Simulation summary

trigonal strontium titanium tantalum oxide (Sr3Ti2TaO9) [P-3m1]
functional: r²SCAN+U
largest spin moment within a sphere: 0.27 μB

monoclinic barium lanthanum aluminum telluride (BaLaAlTe4) [P21/m]
functional: r²SCAN+rVV10
hole mass (along b): 0.19 m_e
hole mass (normal to the bc plane): 1.6 m_e
hole mass (along c): 2.2 m_e

monoclinic scandium nickel phosphide (Sc3Ni7P4) [C2/m]
functional: r²SCAN
elastic constant (C11): 300 GPa
elastic constant (C12): 117 GPa
elastic constant (C13): 100 GPa
elastic constant (C22): 292 GPa
elastic constant (C23): 123 GPa
elastic constant (C33): 299 GPa

Rb3GeS3 [C2/m]
functional: r²SCAN+rVV10
bulk over shear modulus: 1.74
longitudinal sound speed: 3.52 km/s
transverse sound speed: 2.01 km/s
mean sound speed: 2.23 km/s
Debye temperature: 213 K
minimum lattice thermal conductivity: 0.43 W/(m K)